Calculated properties

transition-state theory on rev-vdW-DF2//r²SCAN+rVV10 gives the reaction O-[C4H12NSi]* + WF6 → O-WF5* + [C4H12NSi]F at a full inhibitor layer of bis(dimethylamino)dimethylsilane (bound by SiMe2(NMe2)2 + H* → SiC4H12N* + C2H7N; 2.1 per nm²), less one molecule per cell, on a-SiO2 (4.1 OH/nm²) (cell footprint 1.45 nm², gas pressure set to 10 Pa) (remark: not checked against measurements; one patch of a glass that a learned potential made; the reference layer relaxed to a lower form; the slab has a lower form; with estimated vibrations) a log10 of the net rate per site in s⁻¹, ignoring competing reactions (250 °C) of -18.0, a log10 of the net rate per site in s⁻¹, ignoring competing reactions (400 °C) of -14.1 and a log10 of the net rate per site in s⁻¹, ignoring competing reactions (550 °C) of -11.6.

r²SCAN+rVV10//rev-vdW-DF2 gives the reaction 2 MoOF4(g) + 3/2 SiH4(g) → Mo(s) + MoO2F2(g) + 3/2 SiF4(g) + 3 H2(g) (remark: this method missed its lab check, putting depositions too far uphill) an electronic reaction energy of -6.04 eV, a reaction free energy with each gas at 1 bar (200 °C) of -7.08 eV, a reaction free energy with each gas at 1 bar (300 °C) of -7.27 eV and a reaction free energy with each gas at 1 bar (400 °C) of -7.48 eV.

rev-vdW-DF2 predicts that the reaction CHCHO* → C2H2* + O* on Ru(10-15) has a C-O distance in the transition state (breaking bond) of 1.82 Å, a magnitude of the transition state's imaginary frequency (rigid slab) of 480 cm-1, a net Bader charge on the adsorbate in the transition state of -1.09 e and a zero-point correction to the forward barrier of -0.07 eV.

r²SCAN+rVV10 on r²SCAN geometries gives an excess Cu atom in non-crystalline Nb2O5 (+1 charge state, Fermi level at the middle of the gap, averaged over supercells using the most stable site in each) (remark: not checked against measurements; a learned potential made the glass; the glass settled further in some cells) a solution energy (against bulk Cu) of -0.31 eV and a solution energy (against a free Cu atom) of -4.44 eV.

optB88-vdW//r²SCAN+rVV10 predicts that the reaction SiMe2(C2H4CF3)(NMe2) → C7H15F3NSi* + H* (by C-H scission; SiMe2(C2H4CF3)(NMe2) = (dimethylamino)dimethyl(3,3,3-trifluoropropyl)silane) on Cu(111) (clean surface) (supercell area of 0.88 nm²) (remark: r2SCAN+rVV10 missed its lab check on barriers; crowded by its periodic images) has an activation barrier (from the adsorbed state) of 0.96 eV and a transition-state energy (relative to the separated reactants) of -0.06 eV.

r²SCAN+rVV10 gives SiH2Cl2 adsorbed on bare α-Al2O3(0001) (coverage 0.73 per nm², intact) (remark: at best metastable, as a reacted form is lower in r2SCAN+rVV10) a deformation energy of the surface of 0.30 eV, a deformation energy of the adsorbate of 0.12 eV, an interaction energy of the deformed adsorbate and surface of -1.35 eV, a nonlocal dispersion term of the adsorption energy of -0.32 eV, a zero-point energy change on adsorption of 0.02 eV and a highest harmonic wavenumber of the adsorbate of 2330 cm-1.

RPBE on rescaled r²SCAN geometries gives the Al-C pair (Al on Ir's site and interstitial C) in Ir (Fm-3m) (108-site supercell) (remark: not checked against measurements; the interaction reaches far, so further shells and periodic images may matter) a binding energy (of the most stable configuration found, positive if they attract) of 0.166 eV.

DD-PBE0 on HSE06 geometries predicts that a vacant N site complexed with H in an interstitial position in β-silicon nitride (P63/m) (charge +1, spin 1/2, on the N site with 3 Si at a mean 1.73 Å, about Cs symmetry, nucleus: Si with 3 N at 1.69 to 1.71 Å, 3.1 Å from the atom with the most spin) (remark: this charge is never the stable one) has a net spin on the atom (in its Voronoi cell) of 0.160 electrons.

RPBE//r²SCAN+rVV10 predicts that the reaction Hf* + 4 F* + 2 SiBr4(g) → HfF2Br2(g) + 2 SiFBr3(g) at the added Hf atom (originally bonded to 6 F) on HfF4(100) with one added HfF4 unit (1.52 nm² cell) (remark: r2SCAN+rVV10 missed its lab check on which materials etch) has an overall reaction energy per atom removed of -0.59 eV.

LAK on r²SCAN geometries gives an O atom (bonded to 1 In, 2 Ga and 1 Zn; 2.73 Å from the defect) at an O vacancy (charge 0; the missing O was bonded to 2 In, 1 Ga and 1 Zn; nearest metals Zn at 1.8 Å, In at 1.9 Å, In at 2.7 Å, Ga at 3.3 Å and Ga at 3.5 Å) in amorphous InGaZnO4 quenched at 270 K/ps (remark: such values missed their lab check; a learned potential made the glass; includes a lasting rearrangement of the glass) a quadrupole coupling C_Q of ¹⁷O of 2.44 MHz.

optB88-vdW//rev-vdW-DF2 gives CCHC adsorbed on the (110) facet of Al3Ti with Al as the terminating layer (remark: the same calculation in rev-vdW-DF2 missed its lab check) a formation energy (against CH4(g) and H2(g)) of 3.88 eV.

PBEsol ΔSCF on r²SCAN+rVV10 geometries predicts that a C atom (in C12H33HfN4; bonded to 3 H and C; C-C 1.53 Å; one of 3 alike) of reacted Hf(NEtMe)4 (turned into C12H33HfN4 (with H from the slab, on O)) on Si(100)-2×1 surface saturated with H–Si–Si–OH dimers, all oriented the same way within a row (adsorbate coverage of 0.42 per nm²) (remark: its lab check passed, but had no case like this; other products may be lower) has a core-level C 1s binding energy (from the vacuum level of the adsorbate-free surface, calibrated to one measured line) of 289.62 eV.

rev-vdW-DF2 predicts that the reaction Mo((CH3)3CN)2(N(CH3)2)(NH)* → Mo((CH3)3CN)2(NH)* + N(CH3)2* on Mo/N-terminated β-Mo2N(001) (remark: this method missed its lab check; the program warned about an electronic state) has an activation barrier from the adsorbed reactant of 0.87 eV.

rev-vdW-DF2//r²SCAN+rVV10 predicts that the reaction O-H* + SiMe3(NMe2) → O-SiMe3* + HNMe2 (first ligand exchange) on hydroxylated monoclinic HfO2(-111), with 2.3 terminal OH, 2.3 bridging OH and 2.3 H2O per nm² (simulation cell of area 1.31 nm²) (remark: not checked against measurements; the by-product is still bonded) has a reaction energy (from the separated reactants to the adsorbed products, before desorption) of -0.23 eV.

DFT (r2SCAN) gives an In atom (neighbours O at 2.11, 2.14, 2.15, 2.19 and 2.23 Å; nearest metal Zn at 3.05 Å; 1.65 Å from the defect) at an O vacancy (charge +2; the missing O was bonded to 2 In and 2 Zn; nearest metals In at 1.6 Å, Zn at 2.8 Å, In at 2.8 Å, Zn at 3.2 Å and Zn at 3.2 Å) in amorphous In-Zn oxide (In:Zn = 1:3) (remark: such values missed their lab check, which had only other elements; a learned potential made the glass; includes a lasting rearrangement of the glass) a quadrupole coupling C_Q of ¹¹⁵In of 240 MHz and a field-gradient asymmetry η of 0.58.

ωB97M-V//ωB97X-D3(BJ) gives the reaction CF2ClCF2Cl(g) + e⁻ → CF2Cl⁺(g) + CF2Cl(g) + 2e⁻ (parent molecule: 1,2-dichlorotetrafluoroethane) a thermochemical threshold energy at 0 K of 12.22 eV.

PBEsol (partly with r²SCAN force constants) + T-matrix and Boltzmann transport predicts that Sb on Ga's site in α-Ga2O3 (R-3c) (neutral, 1e20 defects/cm³, averaged over directions) (remark: the same calculation in r2SCAN missed its lab check) has a lattice thermal conductivity at 300 K (with only the defect's mass change) of 14.6 W/(m K) and a lattice thermal conductivity at 300 K (with only the defect's force-constant change) of 13.7 W/(m K).